Computed values

ferroelectric Pca2_1 ZrO₂(111) film sandwiched between W-terminated WN(0001) electrodes under short-circuit conditions, monodomain film of 6 cation layers, abrupt interfaces, WN in the NiAs structure strained to match it, cubic fluorite as the nonpolar reference, layer 1 at the tail of the polarization vector
functional: r2SCAN+rVV10
remark: not checked against measurements
out-of-plane polar cation-anion offset in cation plane 1: 0.20 Å
out-of-plane polar cation-anion offset in cation plane 2: 0.21 Å
out-of-plane polar cation-anion offset in cation plane 3: 0.20 Å
out-of-plane polar cation-anion offset in cation plane 4: 0.20 Å
out-of-plane polar cation-anion offset in cation plane 5: 0.20 Å
out-of-plane polar cation-anion offset in cation plane 6: 0.23 Å

tungsten disilicide (space group #139), randomly distributed C interstitials, c = 5.8/100 per lattice site
functional: LDA on PBEsol geometries
remark: the interstitials may not be on their most stable site
density of states at the Fermi level: 0.16 states/(eV atom)

O-precovered Ru(0001) (0.25 ML, hcp sites, 2×2), C atom (bonded to H, C and S, and to Ru of the surface) of intact adsorbed thiophene, 0.99 nm⁻² coverage
functional: RPBE ΔSCF on r2SCAN+rVV10 geometries
remark: not checked against measurements; partly dissociated, with a bond stretched by over 18%; a bond of the surface opens
core-level C 1s binding-energy shift (relative to C bonded to H, C and S in gaseous thiophene, after adding the adsorbate-free surface's work function): -1.52 eV

beta-NbPt₃, r²SCAN geometry, a < b < c setting
functional: HSE06 + Boltzmann transport with a constant relaxation time
remark: the same calculation in r2SCAN missed its lab check on Hall coefficients for a constant mean free path; the mean Hall coefficient's sign depends on the scattering that is assumed; so anisotropic that a polycrystal's value can lie far from the mean
ordinary weak-field Hall coefficient at 295 K (negative if electron-like) (averaged over directions): 1.60 ×10⁻¹⁰ m³/C